DFT results

Q: What does rev-vdW-DF2 give for InI (Cmcm) (remark: doubtful)?
A: The harmonic average of the effective mass of holes over crystal directions is 0.273 m0.

Task: estimate the MACE-MPA-0 (machine-learned potential) result for Ni2GeSi (P2_1/m) (-2.4% equibiaxial strain in (001)).
Answer: E(ε) − E(0) 10.37 meV per atom and average in-plane stress (tensile positive) -5.463 GPa

Task: estimate the DFT-PBEsol result for Al8C3Si3 (C2/m).
Answer: atomic volume 15.4 Å3/atom

Q: What does SevenNet-0 (machine-learned potential) give for Ga3PAsSb (Imm2)?
A: The VRH shear modulus G is 21.98 GPa and the E_Hill is 58.21 GPa.

Q: What does DFT-PBEsol give for MgCuZn2O4 (Pm)?
A: The computed VBM–CBM gap is 0.00 eV.

Q: What does vdW-DF2 give for In4PSb3 (P3m1)?
A: The atomic volume is 37.6 Å3/atom.

Q: What does PBE+D3(BJ) give for HfZrS4 (P2/m) (+2% equibiaxial strain in (100))?
A: The minimum optical phonon frequency ω_min at the Γ point (imaginary modes negative) is 59.76 1/cm.

Task: estimate the PET-MAD-S 1.6 (machine-learned potential) result for cuprite Cu2O (+1.6% equibiaxial strain in (110)).
Answer: minimum optical phonon frequency ω_min at the Γ point (imaginary modes negative) 60.70 1/cm

Q: What does PET-OMat-S (machine-learned potential) give for Fe3O4 (Fd-3m) (-0.8% equibiaxial strain in (110)) (remark: not the ground state)?
A: The E(ε) − E(0) is 1.352 meV per atom and the average in-plane stress (tensile positive) is -2.225 GPa.

Task: estimate the rSCAN result for HfNiSi (F-43m).
Answer: average electron effective mass 0.64 m0

Task: estimate the DFT-PBE result for a sheet of PbO (under an in-plane biaxial strain of +1.5%).
Answer: average nearest-neighbor distance 2.366 Å, thickness t measured between outermost atomic centres 2.348 Å, smallest first-neighbour distance of lead 2.366 Å and maximum distance from Pb to its first-shell neighbors 2.366 Å

Q: What does HSE06@PBE give for InGaPAs (Pm) (+1.5% equibiaxial strain in (100))?
A: The computed smallest direct gap is 0.824 eV.

Q: What does optB88-vdW give for ZrTiO4 (Cmmm) (-2.4% equibiaxial strain in (100))?
A: The E(ε) − E(0) is 22.90 meV per atom and the average in-plane stress (tensile positive) is -13.61 GPa.

Task: estimate the vdW-DF-cx result for K2TaSbO6 (P4/mmm) (4 GPa).
Answer: computed VBM–CBM gap 0.16 eV

Q: What does revTPSS give for monoclinic WO3 (P21/c) (-1.6% uniaxial strain along [001]) (remark: doubtful: the cells may differ in a second way, such as a distortion that only some of them made, so their differences needn't come from the stated change)?
A: The harmonic average of the effective mass of holes over crystal directions is 1.728 m0.

Q: What does DFT-PBE give for ZrMoP (P-62m) (-0.8% equibiaxial strain in (0001))?
A: The DOS at the Fermi level is 0.465 states/eV per atom.